Task: estimate the r²SCAN+rVV10 result for CdCl2-type NiCl₂.
Answer: magnetic moment 0.00 μB/atom

Task: estimate the r²SCAN result for HfNb5C6 [C2/m].
Answer: V/N 11.4 Å³/atom

Q: What does r²SCAN give for MnCo [No. 221]?
A: The average formation energy E_f for a vacancy set is 2.39 eV.

Q: What does r²SCAN give for TlV3O8 [P21/m]?
A: The ΔE_f is -2.34 eV atom⁻¹.